Simulation summary

[rev-vdW-DF2] Cu(CH3C(O)CHC(CH2)O)(P(CH3)3) adsorbed on Al/Cu-terminated η2-CuAl(001) (axes b < c < a) (remark: a bond is so stretched that an adsorbate may be little more than its pieces): copper–phosphorus bond length in the adsorbate = 2.22 Å, maximum C-P bond length within the adsorbate = 1.84 Å